DFT results

HISS gives S_Ge–Ga_Ge in Ge (total magnetic moment 0 μB for q = +1 and 1 μB for q = 0) (remark: this method missed its lab check) a transition level ε(+1/0) measured from the VBM of 0.82 eV and a transition level ε(+1/0) measured down from the CBM of 0.24 eV.

HSE06 predicts that interstitial O in amorphous InGaZnO4 of low density (4.75 g/cm³) (at a site where it rests at charge 0 as a peroxide ion, with O bonded to Ga at 1.90 Å, In at 2.28 Å, and O bonded to Zn at 2.15 Å, In at 2.25 Å, In at 2.26 Å) (remark: a learned potential made the glass; not checked against measurements, and a related check on crystals missed; one site in one model; includes a lasting rearrangement of the glass) has a transition level ε(0/-2) measured from the VBM of 1.28 eV.

HSE06 gives Na_Ba in tetragonal BaTiO3 (remark: the perfect host is probably unstable at 0 K; the host's gap is unsure; not checked against measurements) a transition level ε(+1/-1) measured from the VBM of 0.63 eV and a transition level ε(+1/-1) measured down from the CBM of 2.72 eV.

HSE06 gives Ga_As–C_As in GaAs (ground-state structure at each charge state q) (remark: the spin is unsure) a transition level ε(+1/0) measured from the VBM of 0.17 eV, a pressure derivative of the (+1/0) level position above the valence-band maximum of -20 meV/GPa and a rate of change with pressure of EC − ET for the (+1/0) level of 137 meV/GPa.

HSE06 predicts that Ta_Hf–C_O in HfZrO4 (Pc, no. 7) (atomically ordered alloy, global-minimum geometry for each charge state q) (remark: its two charges lie on unlike sites or axes; not checked against measurements) has a transition level ε(+3/-1) measured from the VBM of 2.86 eV, a pressure derivative of the (+3/-1) level position above the valence-band maximum of -3 meV/GPa and a rate of change with pressure of EC − ET for the (+3/-1) level of 14 meV/GPa.

HSE06 gives S_O–Hf_Si in low quartz (SiO2) (ground-state structure at each charge state q) (remark: not checked against measurements) a transition level ε(+1/0) measured from the VBM of 2.02 eV, a pressure derivative of the (+1/0) level position above the valence-band maximum of 143 meV/GPa and a rate of change with pressure of EC − ET for the (+1/0) level of -38 meV/GPa.

HSE06 gives Sn on Hf's site next to interstitial N in monoclinic HfO2 (P21/c) (in its lowest form at each charge) (remark: not checked against measurements) a transition level ε(-1/-3) measured from the VBM of 3.84 eV, a pressure derivative of the (-1/-3) level position above the valence-band maximum of 9 meV/GPa and a rate of change with pressure of EC − ET for the (-1/-3) level of -8 meV/GPa.

HSE06 predicts that Se_O in bixbyite In2O3 (total magnetic moment 0 μB for q = +2 and 1 μB for q = +1) (remark: one charge is never the lowest (negative U)) has a transition level ε(+2/+1) measured from the VBM of 2.00 eV and a transition level ε(+2/+1) measured down from the CBM of 0.60 eV.

DD-RSH-CAM gives C_i in rhombohedral YOF (R-3m, no. 166) (remark: a lower state may be missing; the host's gap may be too wide; this method missed its lab check) a transition level ε(-2/-4) measured from the VBM of 7.04 eV and a transition level ε(-2/-4) measured down from the CBM of 1.48 eV.

HSE06 predicts that Re substituting for Sn in tetragonal tin monoxide (remark: an unsure finite-size correction; spin-orbit coupling matters here, and is left out; less sure for a partly filled d or f shell; a charge may not be stable; this method missed its lab check) has a transition level ε(+1/0) measured from the VBM of 0.11 eV and a transition level ε(+1/0) measured down from the CBM of 0.22 eV.

DD-r2SCAN predicts that H_i–Ga_Al in α-Al2O3 (R-3c, no. 167) (total magnetic moment 0 μB for q = -1 and 1 μB for q = -2) has a transition level ε(-1/-2) measured from the VBM of 8.99 eV and a transition level ε(-1/-2) measured down from the CBM of 1.16 eV.

HISS gives Cd on Si's site in diamond cubic Si (Fd-3m) (net spin 2 μB at charge 0 and 1 μB at charge -1) (remark: the spin is unsure; this method missed its lab check) a transition level ε(0/-1) measured from the VBM of 0.62 eV and a transition level ε(0/-1) measured down from the CBM of 0.79 eV. When Si (Fd-3m) is measured, the defect level above the valence band is 0.55 eV (for Cd, acceptor) and the defect level below the conduction band is 0.45 eV (for Cd, acceptor).

r2SCAN with HSE06 band edges gives Mn_Ge in α-quartz GeO2 (remark: less sure for a partly filled d or f shell; the carriers may be the host's own; a charge may not be stable; the host's gap may be too narrow; this method missed its lab check) a transition level ε(+2/+1) measured from the VBM of 0.45 eV and a transition level ε(+2/+1) measured down from the CBM of 5.04 eV.

r2SCAN gives Re_Ga in GaP (total magnetic moment 1 μB for q = +1 and 0 μB for q = 0) (remark: this method missed its lab check) a transition level ε(+1/0) measured from the VBM of 0.18 eV and a transition level ε(+1/0) measured down from the CBM of 1.67 eV.

r2SCAN with HSE06 band edges gives Pd_In in InN (remark: an unsure finite-size correction; less sure for a partly filled d or f shell; a lower state may be missing; this method missed its lab check) a transition level ε(+3/+1) measured from the VBM of 0.37 eV and a transition level ε(+3/+1) measured down from the CBM of 0.31 eV.

r2SCAN predicts that Be on Ga's site next to Mn on Ga's site in wurtzite GaN (P63mc) (in its lowest form at each charge) (remark: its two charges lie on unlike sites or axes; not checked against measurements) has a transition level ε(0/-1) measured from the VBM of 1.27 eV, a pressure derivative of the (0/-1) level position above the valence-band maximum of 11 meV/GPa and a rate of change with pressure of EC − ET for the (0/-1) level of 24 meV/GPa.